Simulation summary

CH2OH adsorbate on Ru(10-15) predosed with 1.2 dmbd per square nanometre, 1.69 nm² cell, dmbd: 2,3-dimethylbutadiene by rev-vdW-DF2 => adsorbate net charge from Bader charge analysis -0.24 e, work-function difference between the surface with and without the adsorbate -0.06 eV, upper end of the adsorbate's harmonic vibrational spectrum 3298 cm⁻¹